| crystal | symmetry | theory | remark | formation energy referenced to the Cmmm phases of AuAg9In2 and AuAg9Bi2 [meV atom⁻¹] |
|---|---|---|---|---|
| Au-Ag-In-Bi compound AuAg9InBi | Amm2 | PW91 | doubtful: it includes the strain energy of another functional's geometry | 0.551 |